Task: estimate the r2SCAN+rVV10 result for Sr5Bi2Te2S6 [P-3m1].
Answer: number of electrons in occupied 6s states per Bi atom 2.0, Bi 6s-band center vs. VBM (occupied states) -10.38 eV, number of electrons in occupied 6p states per Bi atom 2.5, number of electrons in occupied 5s states per Te atom 1.9, Te 5s-band center vs. VBM (occupied states) -10.39 eV and number of electrons in occupied 5p states per Te atom 4.3

Q: What does r2SCAN+rVV10 give for tetragonal GaTlNa₂Se₄ [#121]?
A: The number of electrons in occupied 4p states per Se atom is 4.7 and the Se 4p-band center vs. VBM (occupied states) is -1.80 eV.

Task: estimate the r2SCAN+U result for triclinic Fe₇P₆O₂₄ [#2].
Answer: number of electrons in occupied 3d states per Fe atom 5.8, Fe 3d-band center vs. VBM (occupied states) -5.47 eV, number of electrons in occupied 3p states per P atom 1.0, P 3p-band center vs. VBM (occupied states) -6.74 eV, number of electrons in occupied 2p states per O atom 5.1 and O 2p-band center vs. VBM (occupied states) -4.55 eV

Task: estimate the r2SCAN+U+rVV10 result for orthorhombic MnCuK₂Cl₅ [#36].
Answer: number of electrons in occupied 3p states per K atom 6.0, K 3p-band center vs. VBM (occupied states) -13.72 eV, number of electrons in occupied 3d states per Cu atom 9.8, Cu 3d-band center vs. VBM (occupied states) -0.85 eV, number of electrons in occupied 3d states per Mn atom 5.2 and Mn 3d-band center vs. VBM (occupied states) -4.76 eV

Q: What does r2SCAN meta-GGA give for tetragonal YGdSe₂F₂ [#99]?
A: The number of electrons in occupied 5d states per Gd atom is 1.4, the Gd 5d-band center vs. VBM (occupied states) is -3.35 eV, the number of electrons in occupied 4f states per Gd atom is 7.1, the Gd 4f-band center vs. VBM (occupied states) is -4.83 eV, the number of electrons in occupied 4d states per Y atom is 1.4 and the Y 4d-band center vs. VBM (occupied states) is -3.37 eV.

Q: What does r2SCAN meta-GGA give for orthorhombic Pt₂Ti [#63]?
A: The number of electrons in occupied 3d states per Ti atom is 2.8, the mean energy of the filled titanium 3d states measured from the Fermi level is -2.35 eV, the number of electrons in occupied 5d states per Pt atom is 9.0 and the mean energy of the filled platinum 5d states measured from the Fermi level is -3.40 eV.

Task: estimate the r2SCAN meta-GGA result for hexagonal Ga₃Co₂Sc [#191].
Answer: number of electrons in occupied 4p states per Ga atom 2.5 and mean energy of the filled gallium 4p states measured from the Fermi level -4.02 eV

Q: What does r2SCAN+rVV10 give for orthorhombic Ga₂Ba₅As₆ [#55]?
A: The number of electrons in occupied 5p states per Ba atom is 6.0, the mean energy of the filled barium 5p states measured from the Fermi level is -13.49 eV, the number of electrons in occupied 4s states per Ga atom is 1.2, the mean energy of the filled gallium 4s states measured from the Fermi level is -6.73 eV, the number of electrons in occupied 4p states per Ga atom is 2.0 and the number of electrons in occupied 4s states per As atom is 1.7.

Q: What does r2SCAN meta-GGA give for CuAgZn [Imm2]?
A: The number of electrons in occupied 3d states per Cu atom is 9.8, the mean energy of the filled copper 3d states measured from the Fermi level is -3.01 eV, the number of electrons in occupied 4d states per Ag atom is 9.9, the mean energy of the filled silver 4d states measured from the Fermi level is -5.26 eV, the number of electrons in occupied 3d states per Zn atom is 10 and the mean energy of the filled zinc 3d states measured from the Fermi level is -7.73 eV.

Q: What does r2SCAN+rVV10 give for trigonal KFr₂At₃ [#164]?
A: The number of electrons in occupied 3p states per K atom is 6.0, the K 3p-band center vs. VBM (occupied states) is -12.64 eV, the number of electrons in occupied 6p states per At atom is 5.7 and the At 6p-band center vs. VBM (occupied states) is -0.45 eV.

Task: estimate the r2SCAN meta-GGA result for monoclinic SnCr₅S₈ [#8].
Answer: number of electrons in occupied 3d states per Cr atom 4.7, mean energy of the filled chromium 3d states measured from the Fermi level -3.16 eV, number of electrons in occupied 5s states per Sn atom 1.9, mean energy of the filled tin 5s states measured from the Fermi level -6.72 eV, number of electrons in occupied 5p states per Sn atom 1.6 and number of electrons in occupied 3p states per S atom 4.7

Task: estimate the r2SCAN meta-GGA result for CaYAuSn [F-43m].
Answer: number of electrons in occupied 4d states per Y atom 2.1, mean energy of the filled yttrium 4d states measured from the Fermi level -2.71 eV, number of electrons in occupied 5d states per Au atom 9.7, mean energy of the filled gold 5d states measured from the Fermi level -4.82 eV, number of electrons in occupied 5s states per Sn atom 1.5 and mean energy of the filled tin 5s states measured from the Fermi level -7.70 eV

Task: estimate the r2SCAN meta-GGA result for orthorhombic Co₄Y₃Si₄ [#71].
Answer: number of electrons in occupied 4d states per Y atom 2.2, mean energy of the filled yttrium 4d states measured from the Fermi level -2.61 eV, number of electrons in occupied 3d states per Co atom 8.0, mean energy of the filled cobalt 3d states measured from the Fermi level -1.91 eV, number of electrons in occupied 3p states per Si atom 3.0 and mean energy of the filled silicon 3p states measured from the Fermi level -3.25 eV

Task: estimate the r2SCAN+rVV10 result for Cs2GaBr5 [I4mm].
Answer: number of electrons in occupied 5p states per Cs atom 6.0, Cs 5p-band center vs. VBM (occupied states) -6.72 eV, number of electrons in occupied 4s states per Ga atom 1.0, Ga 4s-band center vs. VBM (occupied states) -6.61 eV, number of electrons in occupied 4p states per Ga atom 1.6 and number of electrons in occupied 4p states per Br atom 5.5

Q: What does r2SCAN+U give for trigonal BaMoP₂O₈ [#147]?
A: The number of electrons in occupied 5p states per Ba atom is 6.0, the Ba 5p-band center vs. VBM (occupied states) is -11.35 eV, the number of electrons in occupied 4d states per Mo atom is 3.7, the Mo 4d-band center vs. VBM (occupied states) is -3.82 eV, the number of electrons in occupied 3p states per P atom is 1.0 and the P 3p-band center vs. VBM (occupied states) is -6.05 eV.

Q: What does r2SCAN meta-GGA give for CsTa3O6(SeO3)2 [P-3m1]?
A: The number of electrons in occupied 2p states per O atom is 4.9 and the O 2p-band center vs. VBM (occupied states) is -2.46 eV.

Q: What does r2SCAN+rVV10 give for C10H13NO3 [P-1]?
A: The number of electrons in occupied 2p states per N atom is 3.4 and the N 2p-band center vs. VBM (occupied states) is -5.80 eV.

Task: estimate the r2SCAN meta-GGA result for cubic WVNbTi [#216].
Answer: number of electrons in occupied 5d states per W atom 5.0 and mean energy of the filled tungsten 5d states measured from the Fermi level -2.03 eV

Q: What does r2SCAN meta-GGA give for orthorhombic Y₄N₂S₃ [#58]?
A: The number of electrons in occupied 4d states per Y atom is 1.5, the Y 4d-band center vs. VBM (occupied states) is -2.29 eV, the number of electrons in occupied 2p states per N atom is 4.1, the N 2p-band center vs. VBM (occupied states) is -1.31 eV, the number of electrons in occupied 3p states per S atom is 4.8 and the S 3p-band center vs. VBM (occupied states) is -2.54 eV.

Task: estimate the r2SCAN meta-GGA result for Y2MgMnC [P4/mmm].
Answer: number of electrons in occupied 4d states per Y atom 2.3, mean energy of the filled yttrium 4d states measured from the Fermi level -1.68 eV, number of electrons in occupied 3d states per Mn atom 5.5, mean energy of the filled manganese 3d states measured from the Fermi level -2.76 eV, number of electrons in occupied 2p states per C atom 3.5 and mean energy of the filled carbon 2p states measured from the Fermi level -2.68 eV

Task: estimate the r2SCAN meta-GGA result for tetragonal Ac₄LaN₅ [#79].
Answer: number of electrons in occupied 5d states per La atom 1.5, La 5d-band center vs. VBM (occupied states) -1.98 eV, number of electrons in occupied 4f states per La atom 0.2, La 4f-band center vs. VBM (occupied states) -1.52 eV, number of electrons in occupied 6d states per Ac atom 1.4 and Ac 6d-band center vs. VBM (occupied states) -2.00 eV

Q: What does r2SCAN meta-GGA give for hexagonal Sn₃Ru₂NiMg₃ [#189]?
A: The number of electrons in occupied 3d states per Ni atom is 9.1, the mean energy of the filled nickel 3d states measured from the Fermi level is -1.67 eV, the number of electrons in occupied 4d states per Ru atom is 7.8, the mean energy of the filled ruthenium 4d states measured from the Fermi level is -1.90 eV, the number of electrons in occupied 5s states per Sn atom is 1.5 and the mean energy of the filled tin 5s states measured from the Fermi level is -7.91 eV.

Q: What does r2SCAN meta-GGA give for cubic Sc₇Sb [#225]?
A: The number of electrons in occupied 3d states per Sc atom is 1.9, the mean energy of the filled scandium 3d states measured from the Fermi level is -0.96 eV, the number of electrons in occupied 5s states per Sb atom is 1.6, the mean energy of the filled antimony 5s states measured from the Fermi level is -10.01 eV, the number of electrons in occupied 5p states per Sb atom is 4.0 and the mean energy of the filled antimony 5p states measured from the Fermi level is -3.43 eV.

Q: What does r2SCAN meta-GGA give for tetragonal SnRh₂Ti₂ [#127]?
A: The number of electrons in occupied 3d states per Ti atom is 2.8, the mean energy of the filled titanium 3d states measured from the Fermi level is -2.35 eV, the number of electrons in occupied 4d states per Rh atom is 8.3, the mean energy of the filled rhodium 4d states measured from the Fermi level is -3.15 eV, the number of electrons in occupied 5s states per Sn atom is 1.4 and the mean energy of the filled tin 5s states measured from the Fermi level is -8.12 eV.

Q: What does r2SCAN+rVV10 give for monoclinic Tl₂CsSF [#11]?
A: The number of electrons in occupied 5p states per Cs atom is 5.9, the Cs 5p-band center vs. VBM (occupied states) is -8.21 eV, the number of electrons in occupied 6s states per Tl atom is 1.7, the Tl 6s-band center vs. VBM (occupied states) is -4.70 eV, the number of electrons in occupied 6p states per Tl atom is 1.0 and the Tl 6p-band center vs. VBM (occupied states) is -2.69 eV.

Task: estimate the r2SCAN meta-GGA result for orthorhombic InAgMg₂ [#25].
Answer: number of electrons in occupied 4d states per Ag atom 9.9, mean energy of the filled silver 4d states measured from the Fermi level -5.25 eV, number of electrons in occupied 5s states per In atom 1.5, mean energy of the filled indium 5s states measured from the Fermi level -5.81 eV, number of electrons in occupied 5p states per In atom 3.2 and mean energy of the filled indium 5p states measured from the Fermi level -3.02 eV

Task: estimate the r2SCAN meta-GGA result for tetragonal Al₅ZnNi₄ [#123].
Answer: number of electrons in occupied 3d states per Ni atom 9.0, mean energy of the filled nickel 3d states measured from the Fermi level -2.52 eV, number of electrons in occupied 3d states per Zn atom 9.9, mean energy of the filled zinc 3d states measured from the Fermi level -8.53 eV, number of electrons in occupied 3p states per Al atom 2.5 and mean energy of the filled aluminum 3p states measured from the Fermi level -4.76 eV

Q: What does r2SCAN meta-GGA give for BaCuIn2Sn [I4mm]?
A: The number of electrons in occupied 5p states per Ba atom is 6.0, the mean energy of the filled barium 5p states measured from the Fermi level is -13.77 eV, the number of electrons in occupied 3d states per Cu atom is 9.8, the mean energy of the filled copper 3d states measured from the Fermi level is -3.02 eV, the number of electrons in occupied 5s states per In atom is 1.3 and the mean energy of the filled indium 5s states measured from the Fermi level is -5.23 eV.

Q: What does r2SCAN meta-GGA give for orthorhombic SrGeOS [#57]?
A: The number of electrons in occupied 3p states per S atom is 5.1 and the S 3p-band center vs. VBM (occupied states) is -1.59 eV.

Q: What does r2SCAN meta-GGA give for NaCuH3 [P-1]?
A: The number of electrons in occupied 3d states per Cu atom is 9.8, the Cu 3d-band center vs. VBM (occupied states) is -2.39 eV, the number of electrons in occupied 1s states per H atom is 1.3 and the H 1s-band center vs. VBM (occupied states) is -5.40 eV.

Task: estimate the r2SCAN meta-GGA result for hexagonal Al₃Pd₂Yb [#191].
Answer: number of electrons in occupied 3p states per Al atom 2.2 and mean energy of the filled aluminum 3p states measured from the Fermi level -3.34 eV

Task: estimate the r2SCAN meta-GGA result for rhombohedral In₂Rh₃Ti₂ [#166].
Answer: number of electrons in occupied 3d states per Ti atom 2.7, mean energy of the filled titanium 3d states measured from the Fermi level -2.64 eV, number of electrons in occupied 4d states per Rh atom 8.3, mean energy of the filled rhodium 4d states measured from the Fermi level -3.14 eV, number of electrons in occupied 5s states per In atom 1.1 and mean energy of the filled indium 5s states measured from the Fermi level -6.39 eV